DFT results

Calculations on ScMn6AlGe5 (P-6m2) with DFT-r2SCAN yield a shear modulus of 82.8 GPa, a Young's modulus of 195 GPa, a Poisson ratio of 0.18, a density of 6.68 g/cm³, a hydrostatic bulk modulus of 100 GPa and a universal anisotropy index of 0.06. Calculations on monoclinic BiRuTe (P2_1/c) with DFT-r2SCAN yield a shear modulus of 69.1 GPa, a Young's modulus of 171 GPa, a Poisson ratio of 0.23, a density of 10.3 g/cm³, a hydrostatic bulk modulus of 106 GPa and a universal anisotropy index of 0.38. Calculations on triclinic KFeAs2O7 (P-1) with r2SCAN+U yield a shear modulus of 30.3 GPa, a Young's modulus of 73.7 GPa, a Poisson ratio of 0.21, a density of 3.77 g/cm³, a hydrostatic bulk modulus of 42.4 GPa and a universal anisotropy index of 0.74. Experiment gives it a density of 3.799 g/cm³ (single crystal, calculated from X-ray cell, X-ray diffraction). Calculations on rhombohedral Y2Pt6Si (R-3m) with DFT-r2SCAN yield a shear modulus of 63.8 GPa, a Young's modulus of 172 GPa, a Poisson ratio of 0.34, a density of 14.4 g/cm³, a hydrostatic bulk modulus of 183 GPa and a universal anisotropy index of 0.31. Calculations on orthorhombic Sc2NiPdGa4 (Amm2) with DFT-r2SCAN yield a shear modulus of 60.9 GPa, a Young's modulus of 156 GPa, a Poisson ratio of 0.28, a density of 6.89 g/cm³, a hydrostatic bulk modulus of 118 GPa and a universal anisotropy index of 0.72. Calculations on cubic Y4RuGa12 (Im-3m) with DFT-r2SCAN yield a shear modulus of 49.8 GPa, a Young's modulus of 126 GPa, a Poisson ratio of 0.26, a density of 6.83 g/cm³, a hydrostatic bulk modulus of 89.0 GPa and a universal anisotropy index of 0.01. With DFT-r2SCAN, we obtain for trigonal Ta2Nb (P-3m1) a shear modulus of 57.7 GPa, a Young's modulus of 157 GPa, a Poisson ratio of 0.36, a density of 14 g/cm³, a hydrostatic bulk modulus of 194 GPa and a universal anisotropy index of 0.00. Calculations on orthorhombic MnFeB (Cmcm) with DFT-r2SCAN yield a shear modulus of 130 GPa, a Young's modulus of 320 GPa, a Poisson ratio of 0.23, a density of 7.09 g/cm³, a hydrostatic bulk modulus of 200 GPa and a universal anisotropy index of 0.17. With DFT-r2SCAN, we obtain for triclinic Hf3Ni7 (P-1) a shear modulus of 56.0 GPa, a Young's modulus of 153 GPa, a Poisson ratio of 0.37, a density of 11.8 g/cm³, a hydrostatic bulk modulus of 189 GPa and a universal anisotropy index of 1.4. Calculations on tetragonal ScTaRu2 (P4/mmm) with DFT-r2SCAN yield a shear modulus of 108 GPa, a Young's modulus of 275 GPa, a Poisson ratio of 0.27, a density of 11.1 g/cm³, a hydrostatic bulk modulus of 202 GPa and a universal anisotropy index of 0.27. Calculations on TiTa2Nb6 (C2/m) with DFT-r2SCAN yield a shear modulus of 39.1 GPa, a Young's modulus of 109 GPa, a Poisson ratio of 0.39, a density of 9.96 g/cm³, a hydrostatic bulk modulus of 173 GPa and a universal anisotropy index of 0.43. Calculations on tetragonal SrOs2P2 (I4/mmm) with DFT-r2SCAN yield a shear modulus of 52.1 GPa, a Young's modulus of 134 GPa, a Poisson ratio of 0.28, a density of 9.41 g/cm³, a hydrostatic bulk modulus of 86.6 GPa and a universal anisotropy index of 2.8. Calculations on monoclinic Ca3Zn7Ga4 (C2/m) with DFT-r2SCAN yield a shear modulus of 45.2 GPa, a Young's modulus of 110 GPa, a Poisson ratio of 0.21, a density of 5.54 g/cm³, a hydrostatic bulk modulus of 64.1 GPa and a universal anisotropy index of 0.43. Calculations on Nb6PtAu (Pm-3) with DFT-r2SCAN yield a shear modulus of 81.1 GPa, a Young's modulus of 215 GPa, a Poisson ratio of 0.33, a density of 11.2 g/cm³, a hydrostatic bulk modulus of 205 GPa and a universal anisotropy index of 0.89. Calculations on rhombohedral Ti5C3As2 (R-3m) with DFT-r2SCAN yield a shear modulus of 90.8 GPa, a Young's modulus of 236 GPa, a Poisson ratio of 0.30, a density of 5.60 g/cm³, a hydrostatic bulk modulus of 194 GPa and a universal anisotropy index of 1.4. Calculations on HgZnTe2 (Pmn21) with r2SCAN+rVV10 yield a shear modulus of 18.3 GPa, a Young's modulus of 48.6 GPa, a Poisson ratio of 0.33, a density of 6.94 g/cm³, a hydrostatic bulk modulus of 47.0 GPa and a universal anisotropy index of 0.95.